Computed values

hybrid DFT (HSE06) run on m-zirconium(IV) oxide, Pt dopant on a Zr site (PtZr), charge -1, spin 1/2, about C1 symmetry, nucleus: Pt with 6 O at 1.98 to 2.29 Å, part of the defect and with the most spin (remark: this charge is never the stable one) finished: atomic spin population (Voronoi partitioning) = 0.662 electrons, spin-up minus spin-down s occupation in the atom's PAW sphere = 0.014 electrons, l = 1 component of the spin population in the atom's PAW sphere = 0.002 electrons, d contribution to the site's PAW-sphere spin magnetisation = 0.641 electrons
HISS run on zinc-blende GaAs (F-43m), Zn on Ga's site next to a vacancy of As, net spin 0 μB at charge +2 and 1 μB at charge +1 (remark: one charge is never the lowest (negative U); from an extrapolated curve; such barriers missed their lab check, and real ones can be far lower) finished: classical hole capture barrier at charge +1 from the configuration coordinate diagram = 0.00 eV
r²SCAN+rVV10 run on Si-rich a-SiN:H with 13 at.% H (Si52N56H16 model), one NH3 molecule, static geometry at the minimum-energy site of one simulation cell, centre 2.31 Å from the closest atom of the guest-free glass, closest contact N···Si = 1.99 Å (remark: the glass is a bond-switching model; for the intact gas, which may also react with the glass) finished: 7th highest harmonic frequency of the guest (host atoms fixed) = 810 cm^-1, 8th highest harmonic frequency of the guest (host atoms fixed) = 750 cm^-1, 9th highest harmonic frequency of the guest (host atoms fixed) = 370 cm^-1, 10th highest harmonic frequency of the guest (host atoms fixed) = 340 cm^-1, 11th highest harmonic frequency of the guest (host atoms fixed) = 290 cm^-1, 12th highest harmonic frequency of the guest (host atoms fixed) = 190 cm^-1
PBEsol ΔSCF on r²SCAN+rVV10 geometries run on (2×2) phase of fcc-site O on Pt(111) at 1/4 ML coverage, C atom (in C5H5; bonded to H and 2 C, and to Pt of the surface; one of 3 alike) of the adsorbed product of the step RuCp2 → Ru(C5H5)* + C5H5*, adsorbate coverage of 0.94 per nm² (remark: not checked against measurements; the program warned about the relaxation's electronic state; the product may have lower forms) finished: work-function-corrected C 1s BE shift (adsorbate-free surface Φ added) relative to C bonded to H, 2 C and Ru in gas-phase Ru(C5H5)2 = -0.49 eV
hybrid DFT (HSE06) run on monoclinic gallium sesquioxide, Au dopant on a Ga site (AuGa), Ga sublattice position coordinated by 6 O atoms, mean separation 2.00 Å, total spin magnetization 0 μB (charge state +2), 1 μB (charge state +1) (remark: such barriers missed their lab check, and real ones can be far lower) finished: electron capture barrier from Marcus theory (initial charge state +2) = 0.45 eV
HSE06//r²SCAN+rVV10 run on Ge(111) with one H on every top Ge atom after H→Br exchange of 7.2 per nm², removal of one surface atom as GeBr4(g), 1.25 nm² slab cell (remark: not checked against measurements; an upper bound) finished: E_removal (easiest site found, any ligands from the surface) = 4.48 eV
ωB97M-V/C-PCM//B3LYP-D4 run on aqueous cleavage of the Ga-O bond of Ga(OH)2(H2O)-OSn(OH)3 (a cluster model of an oxide of In, Ga, Zn or Sn, such as IGZO or ITO) by oxalic acid, 3 added explicit waters, c(etchant) = 1 mol/L, via initial addition of the new group to the metal (remark: this method missed its lab check; the change with temperature is unreliable; the metal has fewer neighbors than in many solids, so may react far more easily than its film; the metal may hold too few waters; ωB97M-V's barriers on metals are below measured ones; forms with a further bridge, which can be much lower, were left out) finished: base-10 logarithm of the per-bond Eyring rate in s⁻¹ at 80 °C and an etchant concentration of 1 mol L⁻¹ = 5.0
spin-polarized r²SCAN+rVV10 on geometries relaxed without spin run on (001)-oriented polar orthorhombic Hf0.5Zr0.5O2 (space group Pca2_1) between short-circuited titanium-terminated TiN(111) electrodes, 8 cation planes thick, ordered alloy, rock-salt TiN strained to fit the film, abrupt single-domain model, polarization counted from cubic fluorite, with 1 O added for each outermost cation at its top interface, at the bottom electrode (remark: the same calculation in r2SCAN+rVV10 missed its lab check; a band edge is near the Fermi level in r2SCAN+rVV10, so carriers may spill into the film; electrons in the film probably pin an interface's barrier; includes any change in the interface's bonding) finished: switching-induced shift of the electron injection barrier (P away from minus toward the electrode) = 0.44 eV
optB88-vdW//rev-vdW-DF2 run on MoO2Cl2* → MoOCl2* + O* step on Si-terminated t-MoSi2(112) at a N(CH3)2 precoverage of 4.0 nm⁻², slab cell with a surface area of 1.24 nm² (remark: the same calculation in rev-vdW-DF2 missed its lab check on clean surfaces' barriers; the surface itself rearranges; it may split as it lands) finished: activation energy from the adsorbed reactant = 0.27 eV
PBEsol on r²SCAN geometries run on hydroxylated monoclinic HfO2(-111), with 2.3 terminal OH, 2.3 bridging OH and 2.3 H2O per nm², one impact of a neutral 25 eV Ar atom, incident along the normal, on a line that passes 1.16 Å from H 0.2 Å above the top and 1.18 Å from O 0.3 Å below the top, slab at 0 K, at the moment of the greatest force on the projectile (remark: not checked against measurements; one trajectory, not a mean) finished: PE vs. resting slab + distant projectile = 15.39 eV
RPBE on r²SCAN geometries run on cubic zirconium(IV) carbide (ZrC) (Fm-3m, no. 225), Ni interstitial migration (remark: not checked against measurements) finished: 3D migration barrier = 0.97 eV, formation energy of the highest transition state for Ni migration, referenced to bulk Ni = 5.31 eV
LAK ΔSCF on r²SCAN geometries run on amorphous In-Zn-O with In:Zn = 5:1, In atom (with a share of the trapped electrons; neighbours O at 2.13, 2.22, 2.25 and 2.27 Å; nearest metal In at 3.02 Å; 1.81 Å from the defect) at an O vacancy (charge 0; the missing O was bonded to 3 In; nearest metals In at 1.8 Å, In at 1.9 Å, In at 2.2 Å, Zn at 3.4 Å and Zn at 3.5 Å) (remark: not checked against measurements; a learned potential made the glass; it may ionize in a larger cell; includes a lasting rearrangement of the glass) finished: In 3d BE shift vs. mean In BE of the defect-free film = -0.41 eV
HSE06 on r²SCAN geometries run on amorphous In-Zn-O with In:Zn = 2:1, In atom (bonded to 6 O; 3.69 Å from the defect) at an O vacancy with one H 3.1 Å away (charge -1; as H on metal; the missing O was bonded to 3 In; the metals nearest to the vacant site are In at 1.5 Å, In at 2.1 Å, In at 2.4 Å, Zn at 2.4 Å and In at 3.6 Å) (remark: such values missed their lab check, which had only other elements; a learned potential made the glass; it may ionize in a larger cell; metals trap two of the electrons, and in HSE06 such forms are almost never as stable as charge +1; includes a lasting rearrangement of the glass) finished: ¹¹⁵In NQCC (C_Q) = 206 MHz
hybrid DFT (HSE06) run on ferroelectric lithium metaniobate (R3c, no. 161), Zr dopant on a Nb site (ZrNb) finished: shortest Zr–O separation, defect charge +1 = 1.97 angstrom, off-centre displacement of the Zr atom at charge +1 = 0.16 angstrom
DFT (r2SCAN) run on amorphous In-Ga-O with In:Ga = 3:1, O atom (bonded to 3 In and 1 Ga; 3.00 Å from the defect) at an O vacancy holding two H (charge +2; as one H on metal and a hydroxyl; the missing O was bonded to 2 In and 2 Ga; nearest metals Ga at 1.8 Å, In at 2.4 Å, Ga at 2.4 Å, In at 2.4 Å and Ga at 3.4 Å) (remark: not checked against measurements; a learned potential made the glass; without the cell's charged background, about 0.2 eV higher per unit of positive charge; with the core hole its sign may differ) finished: O 1s XPS binding energy shift (initial-state approximation) referenced to the mean of all O sites in the defect-free film = 0.15 eV, initial-state O 1s core-level binding energy shift relative to the same atom in the defect-free structure = -0.07 eV
r²SCAN with HSE06 band edges run on magnesium aluminium oxide spinel, Sr dopant on a Mg site (SrMg) (remark: a further charge may be stable) finished: highest stable charge state = 1 e, lowest stable defect charge state = 0.00 e
LC-ωPBE-D3(BJ)/SMD//B3LYP-D4 run on the aqueous cleavage of the Si-N bond of Si(OH)3-NH2 (a cluster model of silicon nitride) by HF2⁻, no further explicit waters, etchant at 1 mol/L, associative path (remark: this method missed its lab check; with so few waters the barrier may be far off; ωB97M-V's Si-N barriers are far below those from measured etch rates) finished: activation free energy at 25 °C (largest rise from the reactants or any earlier minimum) = 58.3 kJ mol⁻¹, base-10 logarithm of the per-bond Eyring rate in s⁻¹ at 25 °C and an etchant concentration of 1 mol L⁻¹ = 2.6
hybrid DFT (HSE06) run on C on N's site with added H near the interface of Al2O3 on GaN(0001), 1.5 Å inside GaN from interface 1, Al2O3/GaN on the (0001) Ga face (remark: one site in one model; includes a wider rearrangement of the stack; its depth differs with its charge; this method missed its lab check) finished: +4/0 trap level above the GaN valence band edge = 0.49 eV
optB88-vdW on rev-vdW-DF2 geometries run on clean TiN(100) surface, ordered monolayer of the carboxylic acid C12H22O2 (R-COOH → RCOO* + ½ H2, R = undec-10-enyl) (remark: not checked against measurements; a small difference, which magnifies errors) finished: reaction energy ΔEr per molecule inserted into the monolayer (from 3.20 to 3.74 molecules/nm², negative if downhill) = -4.6 eV, reaction energy ΔEr per molecule inserted into the monolayer (from 3.74 to 4.48 molecules/nm², negative if downhill) = -3.8 eV
LAK on r²SCAN geometries run on a-InGaZnO (In:Ga:Zn = 2:3:1), Ga atom (bonded to 4 O; 2.65 Å from the defect) at an O vacancy (charge +2; the missing O was bonded to 2 In, 1 Ga and 1 Zn; nearest metals In at 2.0 Å, Zn at 2.0 Å, In at 2.4 Å, Ga at 2.6 Å and Ga at 3.6 Å) (remark: such values missed their lab check; a learned potential made the glass) finished: quadrupole interaction constant C_Q of the ⁷¹Ga nucleus = 12.8 MHz
r²SCAN+rVV10 run on t-phase ZrO2 (P42/nmc) with 6.25% Sr (cation-site basis) and 3.12% compensating O vacancies (O-site basis), polar-phase (111) in-plane lattice, ε∥ = +2%, this phase in its lowest-energy epitaxial orientation, single quasirandom Zr30Sr2O62 supercell finished: mean bond length around O = 2.155 angstrom
binary-encounter-Bethe (BEB) theory on Hartree-Fock orbitals with an ωB97M-V threshold run on gaseous PbMe, name: methyllead (remark: this method missed its lab check; too low, as an outer core shell is left out) finished: maximum total ionisation cross section by electron impact = 8.28 Å²
RPBE//rev-vdW-DF2 run on Co(PF3)3 on the (0001) surface of cobalt (remark: the same calculation in rev-vdW-DF2 missed its lab check; a bond is so stretched that an adsorbate may be little more than its pieces; a ligand is bound by another atom than usual; some starts fell apart, so it may be short-lived) finished: formation energy (reference phases: Co(s), HF(g), PH3(g), H2(g)) = -3.87 eV
r²SCAN+rVV10 run on OH on the bare 4H-SiC(11-20) surface, not dissociated, surface concentration 0.93E14 cm-2 finished: shortest bond from adsorbate O to surface Si = 1.63 angstrom, largest-magnitude change in O-H bond length on adsorption (signed) = -0.008 angstrom